crystal; system; theory; remark; segregation energy from a substitutional site in bulk TiSi2 (negative if bound) [eV]
Ru_Ti at the (131) twin boundary in C54 TiSi2; substituting on the most compressed Ti site, one solute atom per 0.73 nm², with a the shortest axis and c the longest; r2SCAN; not checked against measurements; 0.38